DFT results

Formula	Space group	Functional	Result
SrAsSe₃	P2₁/c, #14	r2SCAN+rVV10	volume 27.8 Å^3/atom
ZnTiHf₄	P4/mmm, #123	DFT-r2SCAN	Ti-site μ_spin magnitude (incl. SOC) 1.22 Bohr magnetons
InRhYb	Pnma, #62	DFT-r2SCAN	d_NN(Rh–In) 2.72 Å; d_NN(Yb–Rh) 3.00 Å
AgCu₄Tm	F-43m, #216	DFT-r2SCAN	400–700 nm absorption cross section per volume of a sphere in water in the small-particle limit 21 μm²/μm³; 700–1350 nm absorption cross section per volume of a sphere in water in the small-particle limit 7.1 μm²/μm³